First-principles data

Within DD-RSH-CAM with spin-orbit coupling, Sr2(O2)F2 in C2/m is found to have a calculated DD-RSH-CAM minimum direct gap minus fundamental gap of 0.41 eV.

Within DD-RSH-CAM with spin-orbit coupling, ScMoO4 in C2/m is found to have a calculated DD-RSH-CAM minimum direct gap minus fundamental gap of 0.19 eV.

AlAsO3 in R-3 was studied in DD-RSH-CAM with spin-orbit coupling, where its calculated DD-RSH-CAM minimum direct gap minus fundamental gap equals 0.70 eV.

Within DD-RSH-CAM, CaSc2O4 in Pnma is found to have a calculated DD-RSH-CAM minimum direct gap minus fundamental gap of 0.00 eV.